DFT results

## Zr4MoIr3 in I4/mmm, neutral Ir-on-Zr antisite, 32-atom cell, from the pure elements
HSE06 results
remark: doubtful: it includes the strain energy of another functional's geometry
formation energy E_f: 2.56 eV

## LaScNiS3 in P21/m, Se substituting for S (4-fold site), 1 in 12
r2SCAN results
substitution energy E_sub: 0.46 eV

## yttrium palladium germanide (Y2PdGe2) in P4/mbm, no. 127
r2SCAN+SOC results
cell volume per atom: 20.6 A^3/atom

## palladium tin sulfide (PdSnS) in P2_13, no. 198, (001) surface plane, thickness t = 12.2 Å
r2SCAN results
mean NN distance: 2.437 Å
z_max − z_min of the slab's atomic positions: 10.50 Å
shortest interatomic distance: 2.312 Å

## lanthanum aluminum germanide (LaAlGe), film with its surfaces parallel to the (110) planes, ~8 Å thick, outermost Al replaced by Ga
PBEsol results
vacuum work function: 3.59 eV

## beryllium zinc sulfide (BeZnS2), film with its surfaces parallel to the (11-20) planes, slab thickness ca. 7 Å, Miller indices {110} in the underlying cubic lattice, Se substitution at the outermost S positions
HSE06 results
electron affinity χ: 2.80 eV

## zirconium titanium oxide (ZrTi2O6) in C2, no. 5, neutral missing zirconium atom, cell size N_atoms = 36
r2SCAN results
theoretical maximum gap around the Fermi energy: 1.870 eV
theoretical energy gap between occupied and unoccupied states: 0.030 eV

## Fe-Ni compound Fe4Ni, film with its surfaces parallel to the (10-11) planes, slab thickness ca. 8 Å, Miller indices {733} in the underlying cubic lattice, Ru substitution at the outermost Fe positions
GAM results
magnetic moment: 2.17 μB per atom